| crystal | case | theory | remark | ΔE_seg (bulk Mo substitutional reference, negative = exothermic segregation) [eV] |
|---|---|---|---|---|
| Pd at the Mo Σ3 (112) symmetric tilt GB with [1-10] tilt axis (bcc) | one solute per 0.73 nm² of GB, occupying the Mo site that is most compressed | DFT (r2SCAN) | this method missed its lab check | -0.07 |